Computed values

Compound & Symmetry & Case & Functional & Input longitudinal modulus for the AMSET calculation [GPa] \\
\hline
Ba$_2$ZnSe$_3$ & Pnma, No. 62 & temperature: 300, bands: hse06, carriers: holes, doping: 19 & strained cells' stresses (r2SCAN+rVV10) & 75 \\
FeTiTe & F-43m & temperature: 300, bands: hse06, carriers: holes, doping: 19 & strained cells' stresses (r2SCAN) & 268 \\
thallium bismuth sulfide & R$\bar{3}$m, No. 166 & temperature: 600, bands: hse06, carriers: electrons, doping: 19 & strained cells' stresses (r2SCAN+rVV10) & 82 \\
Cu$_2$BeGeTe$_4$ & I$\bar{4}$, No. 82 & - & strained cells' stresses (r2SCAN+rVV10) & 101 \\